W_Hf near the a-HfO$_{2}$/monolayer WS$_{2}$ interface, 2.2 Å into the amorphous HfO2 from interface 1, at a site bonded to 7 O by HSE06+D3(BJ) (remark: one site in one model; the defect moves or rebonds away from this site) -> net spin moment (charge state 0) 0.00 μB, length of the W atom's shortest bond, to H (charge state 0) 1.663 Å, intrinsic atomic orbital (IAO) charge of the W atom (charge state 0) 1.76 e
an O vacancy near the interface of HfO2 on Ga-terminated GaAs(001), 4.4 Å into the amorphous HfO2 from interface 2, the lower cation-terminated (001) face of GaAs against HfO2, at a site bonded to 3 Hf by HSE06 (remark: one site in one model) -> net spin moment (charge state 0) 0.00 μB, shortest distance across the vacancy, Hf-Hf (charge state 0) 3.22 Å
a Si dangling bond (backed by three N) with B in place of the Si near the interface of Si3N4 on the polar faces of GaN, 5.1 Å into the amorphous Si3N4 from interface 2, the N face, (000-1), of GaN against Si3N4 by HSE06 (remark: one site in one model) -> net spin moment (charge state 0) 0.00 μB, length of the B atom's shortest bond, to N (charge state 0) 1.426 Å, intrinsic atomic orbital (IAO) charge of the B atom (charge state 0) 0.40 e
missing O atom with 2 H atoms added, near the boundary of monoclinic HfO$_{2}$(001) on amorphous SiO$_{2}$, 2.5 Å into the monoclinic HfO2 from interface 1 by HSE06 (remark: one site in one model) -> net spin moment (charge state 0) 0.00 μB
complex of one oxygen vacancy and 2 hydrogen atoms near the a-ZrO$_{2}$/a-SiO$_{2}$ interface, 1.2 Å into the amorphous ZrO2 from interface 1 by HSE06 (remark: one site in one model) -> net spin moment (charge state 0) 0.00 μB
extra Ag atom in hydrogenated amorphous silicon carbide (SiC:H) with 42% H, charge -1, mean over cells' lowest sites by r²SCAN (remark: the glass is a bond-switching model) -> net spin moment 0.0 μB
Hf on Si's site near the interface of HfO2 on Si(001), 2.7 Å into the Si from interface 2, the lower (001) face of Si against HfO2, at a site bonded to 4 Si by HSE06 (remark: one site in one model) -> net spin moment (charge state 0) 0.00 μB, length of the Hf atom's shortest bond, to O (charge state 0) 2.248 Å, intrinsic atomic orbital (IAO) charge of the Hf atom (charge state 0) 0.93 e
N replacing O near the interface of an amorphous SiO$_{2}$ layer on amorphous InGaZnO$_{4}$, 3.0 Å into the amorphous InGaZnO4 from interface 1, at a site bonded to 1 Ga + 1 In + 2 Zn by HSE06 (remark: one site in one model; its depth differs with its charge) -> net spin moment (charge state +1) 0.00 μB, length of the N atom's shortest bond, to O (charge state +1) 1.471 Å, intrinsic atomic orbital (IAO) charge of the N atom (charge state +1) -0.86 e
Si dangling bond (backed by two Si and one Ge) with B in place of the Si near the interface of HfO2/SiO2 on Si0.75Ge0.25(001) strained to Si, 0.5 Å into the Si0.75Ge0.25 from interface 1, the upper (001) face of Si0.75Ge0.25 against SiO2 by HSE06 (remark: one site in one model) -> net spin moment (charge state -1) 1 μB, length of the B atom's shortest bond, to Si (charge state -1) 2.013 Å, intrinsic atomic orbital (IAO) charge of the B atom (charge state -1) -0.67 e, largest Hirshfeld spin of one atom, on B (charge state -1) 0.43 μB
Si vacancy near the SiO$_{2}$/Si(111) interface, 1.5 Å into the Si from interface 2, at a site bonded to 4 Si by HSE06 (remark: one site in one model; the defect moves or rebonds away from this site) -> net spin moment (charge state +2) 0.00 μB, shortest distance across the vacancy, Si-Si (charge state +2) 3.14 Å
one H2 molecule on free-standing graphene with a four-atom hole (one C and its three neighbours), in its physisorption well by HSE06-D3(BJ) on r²SCAN+rVV10 geometries -> net spin moment 1 μB
O vacancy with added 2 F near the interface of SiO2 on Si0.75Ge0.25(001) strained to Si, 0.4 Å into the amorphous SiO2 from interface 1 by HSE06 (remark: one site in one model) -> net spin moment (charge state 0) 0.00 μB
interstitial C near SiO$_{2}$ on the (0001)/(000-1) faces of 4H-SiC, model 3, 5.4 Å into the 4H-SiC from interface 2, the C face, (000-1), of 4H-SiC against SiO2, bonded to 1 C + 2 Si at charge +2, bonded to 4 Si at charge -2 by HSE06 (remark: one site in one model) -> net spin moment (charge state +2) 0.00 μB, length of the C atom's shortest bond, to C (charge state +2) 1.251 Å, intrinsic atomic orbital (IAO) charge of the C atom (charge state +2) -0.29 e
near-interfacial H_i defect in an a-ZrO$_{2}$/a-Al$_{2}$O$_{3}$ stack, 1.9 Å into the amorphous ZrO2 from interface 2, bonded to 1 O at charge +1, bonded to 2 Zr at charge -1 by HSE06 (remark: one site in one model; the H stays a proton, with its electrons on the stack's own atoms) -> net spin moment (charge state 0) 1 μB, length of the H atom's shortest bond, to O (charge state 0) 0.979 Å, intrinsic atomic orbital (IAO) charge of the H atom (charge state 0) 0.38 e, largest Hirshfeld spin of one atom, on Zr (charge state 0) 0.40 μB
interstitial O near the Si(001)/Si$_{2}$N$_{2}$O interface, 4.4 Å into the amorphous Si2N2O from interface 1, bonded to 2 Si at charge 0, bonded to 3 Si at charge -2 by HSE06 (remark: one site in one model) -> net spin moment (charge state -1) 1 μB, length of the O atom's shortest bond, to Si (charge state -1) 1.662 Å, intrinsic atomic orbital (IAO) charge of the O atom (charge state -1) -0.85 e, largest Hirshfeld spin of one atom, on N (charge state -1) 0.70 μB
one Cl atom on free-standing monolayer 1H-WS2 with two S vacancies, one in each face and as close as they can be, at the transition state for passing through by rev-vdW-DF2 on r²SCAN+rVV10 geometries (remark: bonds of the sheet break open) -> net spin moment 1 μB, size of the largest atomic moment that opposes the main one (in its PAW sphere) 0.16 μB, size of the largest atomic moment (in its PAW sphere) 0.41 μB
Ga vacancy near the interface of SiO$_{2}$ on the polar faces of Al$_{0.25}$Ga$_{0.75}$N, 1.2 Å into the Al0.25Ga0.75N from interface 2, the N face, (000-1), of Al0.25Ga0.75N against SiO2, at a site bonded to 4 N by HSE06 (remark: one site in one model; the defect moves or rebonds away from this site) -> net spin moment (charge state +3) 0.00 μB, shortest distance across the vacancy, N-N (charge state +3) 1.10 Å
Ga vacancy near the GaN(0001)/Al$_{2}$SiO$_{5}$ interface, 6.1 Å into the GaN from interface 1, the Ga face, (0001), of GaN against Al2SiO5, at a site bonded to 4 N by HSE06 (remark: one site in one model) -> net spin moment (charge state -2) 1 μB, shortest distance across the vacancy, N-N (charge state -2) 3.43 Å, largest Hirshfeld spin of one atom, on N (charge state -2) 0.74 μB
near-interfacial O_i defect in an a-La$_{2}$O$_{3}$/a-SiO$_{2}$ stack, 1.8 Å into the amorphous La2O3 from interface 1, bonded to 4 La at charge +2, bonded to 4 La at charge -2 by HSE06 (remark: one site in one model; the defect moves or rebonds away from this site) -> net spin moment (charge state -1) 1 μB, length of the O atom's shortest bond, to La (charge state -1) 2.301 Å, intrinsic atomic orbital (IAO) charge of the O atom (charge state -1) -0.73 e, largest Hirshfeld spin of one atom, on O (charge state -1) 0.47 μB
O vacancy with 2 N in place of 2 O beside it near the interface of orthorhombic Hf0.5Zr0.5O2(100) on amorphous SiO2, 0.7 Å into the orthorhombic Hf0.5Zr0.5O2 from interface 1 by HSE06 (remark: one site in one model; involves a charge at which two N have bonded as N2 or its anion) -> net spin moment (charge state +5) 1 μB, largest Hirshfeld spin of one atom, on N (charge state +5) 0.39 μB
O vacancy near the interface of SiO$_{2}$ on relaxed Si$_{0.5}$Ge$_{0.5}$(001), 3.1 Å into the amorphous SiO2 from interface 1, at a site bonded to 2 Si by HSE06 (remark: one site in one model) -> net spin moment (charge state +2) 0.00 μB, shortest distance across the vacancy, Si-Si (charge state +2) 4.82 Å
Ga dangling bond (backed by three N) with Si in place of the Ga near the interface of HfO2 on GaN(0001), 0.7 Å into the GaN from interface 1, the Ga face, (0001), of GaN against HfO2 by HSE06 (remark: one site in one model) -> net spin moment (charge state +1) 1 μB, length of the Si atom's shortest bond, to N (charge state +1) 1.785 Å, intrinsic atomic orbital (IAO) charge of the Si atom (charge state +1) 1.11 e, largest Hirshfeld spin of one atom, on Si (charge state +1) 0.58 μB
Zn replacing Hf near the interface of an amorphous HfO$_{2}$ layer on amorphous InGaZnO$_{4}$, 1.3 Å into the amorphous HfO2 from interface 2, at a site bonded to 6 O by HSE06 (remark: one site in one model) -> net spin moment (charge state -2) 0.00 μB, length of the Zn atom's shortest bond, to O (charge state -2) 1.981 Å, intrinsic atomic orbital (IAO) charge of the Zn atom (charge state -2) 1.52 e
N vacancy near the Si$_{3}$N$_{4}$-on-Si(001) interface after F addition to the defect, 2.1 Å into the amorphous Si3N4 from interface 1 by HSE06 (remark: one site in one model) -> net spin moment (charge state -2) 0.00 μB, length of the F atom's shortest bond, to Si (charge state -2) 1.614 Å, intrinsic atomic orbital (IAO) charge of the F atom (charge state -2) -0.53 e
interstitial O near the amorphous Al$_{2}$O$_{3}$/β-Ga$_{2}$O$_{3}$($\bar{2}$01) interface, 0.7 Å into the β-Ga2O3 from interface 1, bonded to 3 Ga at charge +1, bonded to 3 Ga at charge -2 by HSE06 (remark: one site in one model; the defect moves or rebonds away from this site) -> net spin moment (charge state 0) 0.00 μB, length of the O atom's shortest bond, to Ga (charge state 0) 1.847 Å, intrinsic atomic orbital (IAO) charge of the O atom (charge state 0) -0.76 e
substitutional defect Ru_Se in an unsupported 2H-MoSe$_{2}$ sheet one monolayer thick by HSE06 (remark: such sites, shapes and spins missed their lab check) -> net spin moment (charge +1) 3 μB, distance from the Ru atom to its nearest neighbour, Mo (charge +1) 2.63 Å, Bader charge of the Ru atom (charge +1) 0.17 e, net spin moment (charge 0) 2 μB, distance from the Ru atom to its nearest neighbour, Mo (charge 0) 2.64 Å, Bader charge of the Ru atom (charge 0) 0.03 e
an O vacancy with added H near the interface of Al2O3 on In-terminated InP(001), 0.1 Å into the amorphous Al2O3 from interface 1, the upper cation-terminated (001) face of InP against Al2O3 by HSE06 (remark: one site in one model) -> net spin moment (charge state -1) 0.00 μB, length of the H atom's shortest bond, to Al (charge state -1) 1.702 Å, intrinsic atomic orbital (IAO) charge of the H atom (charge state -1) -0.20 e
O_i near the interfaces of Hf$_{0.5}$Zr$_{0.5}$O$_{2}$ with a SiO$_{2}$ interlayer on Si(001), 4.6 Å into the amorphous Hf0.5Zr0.5O2 from interface 3, the second interface of SiO2 with Hf0.5Zr0.5O2, bonded to 1 Hf + 2 Zr at charge -2 by HSE06 (remark: one site in one model) -> net spin moment (charge state -2) 0.00 μB, length of the O atom's shortest bond, to Zr (charge state -2) 2.070 Å, intrinsic atomic orbital (IAO) charge of the O atom (charge state -2) -0.79 e
interstitial H near the orthorhombic Hf$_{0.5}$Zr$_{0.5}$O$_{2}$(100)/amorphous Al$_{2}$O$_{3}$ interface, 3.6 Å into the amorphous Al2O3 from interface 1, bonded to 1 O at charge +1, bonded to 2 Al at charge -1 by HSE06 (remark: one site in one model) -> net spin moment (charge state +1) 0.00 μB, length of the H atom's shortest bond, to O (charge state +1) 0.985 Å, intrinsic atomic orbital (IAO) charge of the H atom (charge state +1) 0.39 e
As vacancy near the heterointerface of Al$_{0.25}$Ga$_{0.75}$As grown pseudomorphically on GaAs(001), 9.2 Å into the GaAs from interface 1, at a site bonded to 4 Ga by HSE06 (remark: one site in one model) -> net spin moment (charge state +1) 0.00 μB, shortest distance across the vacancy, Ga-Ga (charge state +1) 2.95 Å
a W vacancy near the interface of amorphous HfO2 on monolayer WSe2, 3.2 Å into the monolayer WSe2 from interface 2, at a site bonded to 6 Se by HSE06+D3(BJ) (remark: one site in one model; the carrier is trapped on other atoms nearby) -> net spin moment (charge state -1) 1 μB, shortest distance across the vacancy, Se-Se (charge state -1) 3.18 Å, largest Hirshfeld spin of one atom, on W (charge state -1) 0.35 μB
one Ne atom on free-standing graphene with a four-atom hole (one C and its three neighbours), at the transition state for passing through by rev-vdW-DF2 on r²SCAN+rVV10 geometries (remark: the spin state depends on the k-mesh) -> net spin moment 0.22 μB